DFT results

GGA-PBEsol gives neutral Na_K (site 1 of 2) in GaNaK2I4 (P2/m) (vs. pure elements, 32 atoms/cell) an E_f of 0.5 eV.

HSE predicts that neutral Vac_Hf (site 1 of 2) in Hf4In2ScN7 (C2/m) (vs. pure elements, 28 atoms/cell) (remark: doubtful: it includes the strain energy of another functional's geometry) has an E_f of 1.9 eV.

rev-vdW-DF2 predicts that neutral S_Te in Hf3S2Se2Te2 (C2) (vs. pure elements, 27 atoms/cell) has an E_f of -1.4 eV.

r²SCAN predicts that neutral Vac_Mg (site 1 of 3) in Y3Mg5 (Cmmm) (32-atom simulation cell, Y-rich chemical potentials) has an E_f of 1.4 eV.

rSCAN gives neutral Vac_Fe in FeMn3Si4 (R3) (vs. pure elements, 32 atoms/cell) (remark: doubtful: it includes the strain energy of another functional's geometry) an E_f of 1.5 eV.

HSE gives neutral Vac_Ru (next to 2 Al and 6 Ti) in Al2RhRu3Ti2 (Pmm2) (vs. pure elements, 32 atoms/cell) (remark: doubtful: it includes the strain energy of another functional's geometry) an E_f of 3.4 eV.

WC predicts that neutral Vac_Ti (site 2 of 3) in In2Ti5 (C2/m) (28-atom simulation cell, Ti-rich chemical potentials) (remark: doubtful: it includes the strain energy of another functional's geometry) has an E_f of 2.1 eV.

rVV10 gives a neutral W-on-Ta antisite (6-fold site) in TaWS3Te (P1) (24-atom cell, from the pure elements) an E_f of 0.9 eV.

BEEF-vdW predicts that neutral Sc_Hf in Zn4HfSc3 (P4/mmm) (vs. pure elements, 32 atoms/cell) (remark: doubtful: it includes the strain energy of another functional's geometry) has an E_f of -0.4 eV.

GGA-PBEsol gives neutral Vac_Ga (4-fold site) in Ga2InScO6 (Cm) (vs. pure elements, 30 atoms/cell) an E_f of 9.4 eV.

r²SCAN predicts that a neutral Nb vacancy (site 4 of 4) in Ta2Nb4As3P3 (Cm) (36-atom cell, from the pure elements) has an E_f of 4.1 eV.

DFT-LDA gives neutral Si_i in AgLaCaSi3 (Fmmm) (vs. pure elements, 24 atoms/cell) (remark: doubtful: it includes the strain energy of another functional's geometry) an E_f of 1.5 eV.